Relaxed structures from a DFT study of SiH3SiH2SiH2 adsorbed on Si-terminated C54-TiSi2(111) precovered with 15.4 F per nm²

They can include metastable forms and reference structures, such as a clean host or a free molecule. Learned potentials proposed many of the starting structures, and made any amorphous part.

A slab (F21H7Si51Ti24), relaxed in rev-vdW-DF2 with the first 30 atoms held:
103
Lattice="11.8869 0 0 -3.2621 11.4608 0 0 0 25" pbc="T T F"
Si 0.07 2.651 6
Si 6.014 2.651 6
Si 2.945 6.471 6
Si 8.889 6.471 6
Si -0.123 10.292 6
Si 5.82 10.292 6
Si 3.042 1.896 6.934
Si 8.986 1.896 6.934
Si -0.026 5.716 6.934
Si 5.917 5.716 6.934
Si 2.849 9.536 6.934
Si 8.792 9.536 6.934
Ti 5.072 0.384 7.256
Ti 11.016 0.384 7.256
Ti 2.004 4.204 7.256
Ti 7.947 4.204 7.256
Ti -1.065 8.024 7.256
Ti 4.879 8.024 7.256
Ti -0.968 3.448 8.19
Ti 4.975 3.448 8.19
Ti 1.907 7.269 8.19
Ti 7.85 7.269 8.19
Ti -1.162 11.089 8.19
Ti 4.782 11.089 8.19
Si 1.062 1.936 8.512
Si 7.005 1.936 8.512
Si 3.937 5.757 8.512
Si 9.88 5.757 8.512
Si 0.868 9.577 8.512
Si 6.812 9.577 8.512
Si 4.004 1.187 9.411
Si 9.961 1.213 9.403
Si 6.838 4.92 9.406
Si 0.939 5.034 9.417
Si -2.088 8.871 9.434
Si 3.732 8.9 9.38
Si 5.587 7.383 9.501
Si 2.875 3.436 9.664
Si 8.836 3.491 9.732
Si -0.147 7.293 9.708
Si 2.719 11.146 9.702
Si 8.645 11.113 9.691
Si 8.993 6.511 10.577
Si 5.948 2.587 10.687
Si 2.891 6.48 10.689
Si -0.154 10.32 10.724
Si 5.799 10.295 10.706
Si -0.028 2.664 10.784
Ti 1.984 1.165 10.945
Ti 7.989 1.154 10.983
Ti -1.051 4.969 11.018
Ti 4.87 4.874 11.069
Ti 1.867 8.809 11.058
Ti 7.928 8.902 11.103
Si 6.81 6.606 11.307
Ti 10.862 0.326 11.939
Si 3.833 2.629 11.896
Ti 1.876 4.221 11.89
Ti 4.758 7.927 11.905
Ti 4.951 0.323 11.95
Ti 7.632 4.253 11.983
Si 0.851 6.46 12.03
Ti -1.185 8.024 12.017
Si 9.8 2.747 12.103
Si 3.909 10.377 12.143
Si -2.038 10.553 12.198
F 8.711 8.257 12.791
F 5.803 4.801 12.874
Si 1.451 1.657 13.35
Si 7.364 1.536 13.373
Si 10.273 5.383 13.489
F 3.897 6.954 13.573
F 2.005 8.797 13.573
F 0.756 10.874 13.644
F 1.165 3.3 13.712
F 8.606 5.292 13.742
F 5.911 8.452 13.749
Si 0.399 9.212 13.737
F -0.078 1.128 13.795
F 5.764 1.19 13.794
F 9.914 2.684 13.758
F 6.748 10.794 13.813
F 7.292 3.125 13.862
F -1.461 6.995 13.94
F -1.964 10.356 13.855
Si 2.783 5.695 13.963
Si 5.323 9.987 14.017
F 8.04 0.891 14.706
F 2.303 1.335 14.667
H 4.501 3.119 14.668
F -0.995 4.786 14.837
F 1.836 6.492 15.015
H 6.528 6.273 15.241
F 0.165 9.058 15.305
Si 4.048 4.313 15.441
F 5.012 9.894 15.566
Si 5.822 5.563 16.348
H 3.085 3.867 16.494
H 7.869 3.141 16.621
H 5.213 6.589 17.251
Si 7.316 4.186 17.528
H 8.432 5.013 18.076
H 6.589 3.529 18.653

A slab (F21H7Si51Ti24), relaxed in rev-vdW-DF2 with the first 30 atoms held:
103
Lattice="11.8869 0 0 -3.2621 11.4608 0 0 0 25" pbc="T T F"
Si 0.07 2.651 6
Si 6.014 2.651 6
Si 2.945 6.471 6
Si 8.889 6.471 6
Si -0.123 10.292 6
Si 5.82 10.292 6
Si 3.042 1.896 6.934
Si 8.986 1.896 6.934
Si -0.026 5.716 6.934
Si 5.917 5.716 6.934
Si 2.849 9.536 6.934
Si 8.792 9.536 6.934
Ti 5.072 0.384 7.256
Ti 11.016 0.384 7.256
Ti 2.004 4.204 7.256
Ti 7.947 4.204 7.256
Ti -1.065 8.024 7.256
Ti 4.879 8.024 7.256
Ti -0.968 3.448 8.19
Ti 4.975 3.448 8.19
Ti 1.907 7.269 8.19
Ti 7.85 7.269 8.19
Ti -1.162 11.089 8.19
Ti 4.782 11.089 8.19
Si 1.062 1.936 8.512
Si 7.005 1.936 8.512
Si 3.937 5.757 8.512
Si 9.88 5.757 8.512
Si 0.868 9.577 8.512
Si 6.812 9.577 8.512
Si 3.978 1.165 9.409
Si 9.975 1.203 9.419
Si 0.94 5.011 9.423
Si 6.917 5.038 9.416
Si 3.81 8.823 9.418
Si -2.118 8.82 9.468
Si 2.872 3.446 9.637
Si -0.164 7.241 9.648
Si 8.843 3.449 9.682
Si 5.782 7.282 9.739
Si 2.692 11.117 9.701
Si 8.664 11.054 9.69
Si 5.611 10.331 10.587
Si -0.012 2.641 10.704
Si 5.979 2.73 10.68
Si 2.862 6.468 10.656
Si -0.174 10.266 10.713
Si 8.703 6.507 10.797
Ti -1.127 4.951 10.918
Ti 4.925 5.024 10.94
Ti 2.018 1.1 11.014
Ti 7.977 1.262 11.011
Ti 1.876 8.784 11.012
Ti 7.718 8.889 11.115
Si 3.921 2.831 11.841
Ti 10.896 0.274 11.878
Ti 1.834 4.151 11.896
Ti 7.791 4.209 11.921
Ti -1.129 7.967 11.858
Ti 4.847 0.349 11.956
Si 0.811 6.413 11.985
Ti 4.621 7.949 11.99
Si 9.922 2.675 12.21
Si 3.889 10.616 12.21
Si -2.068 10.246 12.259
Si 6.763 6.572 12.364
F 7.265 10.033 12.817
Si 7.1 1.789 13.327
Si 10.315 5.488 13.321
F 2.17 1.198 13.396
F 2.02 8.687 13.364
F 3.803 6.743 13.522
F 0.874 3.199 13.586
Si 0.386 9.068 13.619
F 0.769 10.741 13.613
Si 0.54 1.52 13.675
F 6.794 3.42 13.652
F -1.964 7.109 13.67
F 5.527 1.311 13.763
F 8.823 4.898 13.817
F 10.097 2.675 13.879
Si 2.877 5.374 13.938
F -2.138 10.393 13.919
F 5.147 8.711 14.004
Si 4.703 10.257 14.385
F -0.691 5.199 14.623
F 7.766 1.403 14.747
F 4 4.548 14.753
Si 6.904 6.657 14.888
F 6.036 10.811 15.041
F 1.999 6.028 15.11
H 7.694 7.91 15.12
F 0.229 8.822 15.183
F 0.404 1.368 15.254
H 5.493 6.912 15.28
F 3.614 10.115 15.529
H 6.555 3.813 16.265
H 10.135 3.374 16.482
Si 7.378 5.03 16.535
Si 9.522 4.455 17.299
H -1.482 5.657 17.333
H 6.696 5.768 17.655
H 9.319 3.962 18.694

A slab (F21H7Si51Ti24), relaxed in rev-vdW-DF2 with the first 30 atoms held:
103
Lattice="11.8869 0 0 -3.2621 11.4608 0 0 0 25" pbc="T T F"
Si 0.07 2.651 6
Si 6.014 2.651 6
Si 2.945 6.471 6
Si 8.889 6.471 6
Si -0.123 10.292 6
Si 5.82 10.292 6
Si 3.042 1.896 6.934
Si 8.986 1.896 6.934
Si -0.026 5.716 6.934
Si 5.917 5.716 6.934
Si 2.849 9.536 6.934
Si 8.792 9.536 6.934
Ti 5.072 0.384 7.256
Ti 11.016 0.384 7.256
Ti 2.004 4.204 7.256
Ti 7.947 4.204 7.256
Ti -1.065 8.024 7.256
Ti 4.879 8.024 7.256
Ti -0.968 3.448 8.19
Ti 4.975 3.448 8.19
Ti 1.907 7.269 8.19
Ti 7.85 7.269 8.19
Ti -1.162 11.089 8.19
Ti 4.782 11.089 8.19
Si 1.062 1.936 8.512
Si 7.005 1.936 8.512
Si 3.937 5.757 8.512
Si 9.88 5.757 8.512
Si 0.868 9.577 8.512
Si 6.812 9.577 8.512
Si 4.005 1.166 9.424
Si 9.954 1.206 9.415
Si 6.834 4.91 9.407
Si 0.947 5.034 9.407
Si -2.081 8.869 9.43
Si 3.722 8.905 9.377
Si 5.595 7.4 9.531
Si 2.869 3.435 9.652
Si 8.833 3.485 9.748
Si -0.115 7.28 9.681
Si 8.646 11.091 9.691
Si 2.75 11.135 9.753
Si 9.025 6.64 10.644
Si 5.794 10.314 10.645
Si 5.951 2.555 10.677
Si 2.883 6.468 10.698
Si -0.135 10.327 10.719
Si -0.038 2.672 10.761
Ti 1.957 1.131 10.948
Ti 8.001 1.15 11.027
Ti -1.057 4.991 10.985
Ti 4.889 4.847 11.072
Ti 1.846 8.794 11.053
Ti 7.86 8.905 11.068
Si 6.831 6.59 11.321
Ti 10.847 0.365 11.935
Si 3.816 2.596 11.857
Ti 1.842 4.182 11.89
Ti 4.754 7.934 11.944
Ti -1.061 8.052 11.891
Ti 4.962 0.304 11.985
Ti 7.593 4.196 11.999
Si 0.857 6.434 12.095
Si 9.836 2.802 12.161
Si 3.99 10.315 12.166
Si -2.067 10.416 12.198
F 5.77 4.706 12.876
Si 10.077 5.619 13.349
F 7.688 8.883 13.333
Si 1.424 1.614 13.36
Si 7.387 1.454 13.476
F 3.583 7.005 13.587
F 1.95 8.889 13.591
F 0.669 10.914 13.641
F 6.689 10.994 13.561
F 1.145 3.28 13.683
F 8.46 5.312 13.71
F -1.977 7.281 13.669
Si 0.335 9.241 13.724
Si 6.12 9.358 13.735
F -0.111 1.152 13.807
F 5.751 1.153 13.814
F 9.971 2.825 13.808
F 5.788 7.653 13.782
F 7.301 3.069 13.899
F -2.063 10.401 13.872
Si 2.51 5.809 14.034
H 4.243 3.151 14.449
F 2.261 1.319 14.69
F -1.065 5.215 14.705
F 8.005 0.836 14.816
F 1.629 6.546 15.169
Si 3.768 4.254 15.341
F 0.051 9.077 15.283
F 5.943 9.516 15.309
H 6.51 5.852 15.511
H 2.753 3.699 16.287
Si 5.545 5.279 16.489
H 6.959 2.471 16.916
H 4.973 6.372 17.332
Si 6.535 3.596 17.798
H 7.72 4.139 18.524
H 5.531 3.1 18.784

A slab (F21Si48Ti24), relaxed in rev-vdW-DF2 with the first 30 atoms held:
93
Lattice="11.8869 0 0 -3.2621 11.4608 0 0 0 25" pbc="T T F"
Si 0.07 2.651 6
Si 6.014 2.651 6
Si 2.945 6.471 6
Si 8.889 6.471 6
Si -0.123 10.292 6
Si 5.82 10.292 6
Si 3.042 1.896 6.934
Si 8.986 1.896 6.934
Si -0.026 5.716 6.934
Si 5.917 5.716 6.934
Si 2.849 9.536 6.934
Si 8.792 9.536 6.934
Ti 5.072 0.384 7.256
Ti 11.016 0.384 7.256
Ti 2.004 4.204 7.256
Ti 7.947 4.204 7.256
Ti -1.065 8.024 7.256
Ti 4.879 8.024 7.256
Ti -0.968 3.448 8.19
Ti 4.975 3.448 8.19
Ti 1.907 7.269 8.19
Ti 7.85 7.269 8.19
Ti -1.162 11.089 8.19
Ti 4.782 11.089 8.19
Si 1.062 1.936 8.512
Si 7.005 1.936 8.512
Si 3.937 5.757 8.512
Si 9.88 5.757 8.512
Si 0.868 9.577 8.512
Si 6.812 9.577 8.512
Si 4.004 1.171 9.414
Si 9.933 1.226 9.395
Si 6.807 4.934 9.391
Si 0.938 5.051 9.411
Si -2.121 8.865 9.41
Si 3.738 8.905 9.384
Si 5.629 7.428 9.52
Si 2.865 3.46 9.64
Si 8.816 3.515 9.679
Si 2.729 11.13 9.722
Si 8.609 11.133 9.684
Si -0.151 7.316 9.751
Si 9 6.511 10.59
Si 5.951 2.581 10.66
Si 0.002 2.667 10.732
Si 2.898 6.492 10.684
Si -0.12 10.314 10.704
Si 5.837 10.323 10.736
Ti 1.982 1.136 10.94
Ti 7.955 1.144 10.966
Ti -1.027 4.972 11.022
Ti 4.866 4.849 11.109
Ti 1.88 8.811 11.11
Ti 7.903 8.833 11.062
Si 6.803 6.549 11.331
Si 3.814 2.577 11.815
Si 9.827 2.748 11.941
Ti 1.87 4.198 11.877
Ti 4.793 7.936 11.899
Ti 4.975 0.301 11.984
Ti 10.9 0.379 12.036
Ti 7.68 4.199 11.985
Ti -1.321 8.008 12.031
Si -2.084 10.5 12.014
Si 0.911 6.542 12.105
Si 3.93 10.356 12.183
F 8.599 8.213 12.811
F 5.866 4.596 12.89
Si 1.641 1.557 13.421
Si 7.405 1.551 13.375
F 10.309 2.029 13.42
Si 10.192 5.378 13.432
F -1.499 9.812 13.447
Si 2.923 5.573 13.619
F 4.032 6.829 13.611
Si 1.549 9.191 13.646
F 1.172 3.161 13.708
F 8.52 5.39 13.659
F 5.779 1.426 13.763
F 5.898 8.442 13.757
F 1.112 10.819 13.835
F 6.798 10.78 13.795
F 7.605 3.108 13.93
F -1.455 6.951 13.952
F 0.385 0.767 14.139
Si 5.361 9.992 14.073
F 2.766 1.43 14.559
F 0.451 8.513 14.606
F 8.014 0.802 14.694
F -1.209 4.58 14.731
F 2.811 9.108 14.679
F 2.815 5.394 15.2
F 5.243 9.923 15.646
